Calculated properties

Mg2S4SeZn3(010) slab in Imm2, #44, 7.8 Å film | HSE06 | average distance from each atom to its closest neighbor: 2.341 Å | height difference between the highest and lowest nuclei in the film: 6.451 Å | separation of the closest pair of atoms: 2.283 Å
Al4IrNi2Pt(100) slab in I4mm, #107, 8.1 Å film | r²SCAN | average distance from each atom to its closest neighbor: 2.494 Å | height difference between the highest and lowest nuclei in the film: 6.345 Å | separation of the closest pair of atoms: 2.384 Å
CuNbTe2(010) slab in P21/m, #11, 7.5 Å film | r²SCAN | average distance from each atom to its closest neighbor: 2.571 Å | height difference between the highest and lowest nuclei in the film: 6.973 Å | separation of the closest pair of atoms: 2.449 Å
HfO4V(001) slab in P21/c, #14, 14.6 Å film | r²SCAN | average distance from each atom to its closest neighbor: 1.895 Å | height difference between the highest and lowest nuclei in the film: 14.42 Å | separation of the closest pair of atoms: 1.693 Å